[r2SCAN+rVV10] β-phase Si₃N₄ (0001) surface with areal densities of 6.0 NH₂/nm² and 6.0 NH/nm², band of the wag of NH2 bonded to Hf (2 modes per cell) at the reacting site before the step N-H* + N-Hf(NH2)3* → (N)2Hf(NH2)2* + NH3 (earlier: HfCl4 binds at N-H and loses Cl as HCl, then NH3 replaces the grafted group's Cl with NH2, releasing HCl (three times)), 1.5 nm² supercell (remark: not checked against measurements; less sure, as it couples to atoms that were held): IR band intensity per simulation cell (electric field along the surface normal) = 16 km/mol
[r2SCAN+rVV10] α-cristobalite SiO₂(101) slab bearing 4.9 single silanols (≡Si-OH) per square nanometer of surface, band of the O-H stretch of weakly hydrogen-bonded OH bonded to Si (the higher in wavenumber of 2 such; 2 modes per cell) at the reacting site before the step O-SiMe3* + AlCl3 → O-AlCl2* + SiMe3Cl (earlier: SiMe3(NMe2) binds at O-H and loses NMe2 as HNMe2), 1.6 nm² supercell (remark: not checked against measurements): IR band intensity per simulation cell (electric field along the surface normal) = 1.7 km/mol
[DFT-PBEsol] hydroxylated α-Al₂O₃(0001) slab bearing 15.3 bridging OH per square nanometer of surface, band of the O-H stretch of OH bonded to two Al (one mode per cell) at the reacting site after the step O-H* + O-Hf(OH)3* → (O)2Hf(OH)2* + H2O (earlier: HfCl4 binds at O-H and loses Cl as HCl, then H2O replaces the grafted group's Cl with OH, releasing HCl (three times)), 1.4 nm² supercell (remark: not checked against measurements; the product may have lower forms): IR band intensity per simulation cell (electric field along the surface normal) = 7.2 km/mol
[rev-vdW-DF2] clean Si(001)-2×1, band of the antisymmetric Ge-H stretch of GeH3 bonded to Ge (2 modes per cell) at the reacting site after the step GeH4(g) → GeH3* + H* (at neighbouring atoms of two dimers in one row (bare Ge and bare Ge)), 2.4 nm² cell (remark: not checked against measurements; the product may have lower forms): IR band intensity per simulation cell (electric field along the surface normal) = 13 km/mol
[r2SCAN+rVV10] Ge(100)-(2×1) surface made up of H–Ge–Ge–SH dimers with all SH groups on one side of the row, band of the S-H stretch of SH bonded to Ge (one mode per cell) at the reacting site before the step S-H* + SiMe3(NMe2) → S-SiMe3* + HNMe2, 1.3 nm² supercell (remark: not checked against measurements): IR band intensity per simulation cell (electric field along the surface normal) = 0.0 km/mol
[rev-vdW-DF2] hydroxylated (1̄11) surface of monoclinic HfO₂ with 2.3 terminal OH/nm² and 2.3 bridging OH/nm², band of the bend of OH bonded to Ga and Hf (the lower in wavenumber of 2 such; one mode per cell) at the reacting site after the step O-H* + GaEt3 → O-GaEt2* + C2H6, 1.3 nm² supercell (remark: not checked against measurements; the product may have lower forms): IR band intensity per simulation cell (electric field along the surface normal) = 0.9 km/mol
[DFT-PBEsol] Ru(0001), with a quarter layer of O in hcp hollows (2×2), band of the bend of CH bonded to two C and Ru (mixed with the skeletal bend at CH bonded to two C and Ru; the 7th highest in wavenumber of 7 such; 10 modes per cell) at the reacting site after the step RuCp2 → Ru(C5H5)* + C5H5*, 1.0 nm² supercell (remark: not checked against measurements; the product may have lower forms): IR band intensity per simulation cell (electric field along the surface normal) = 26 km/mol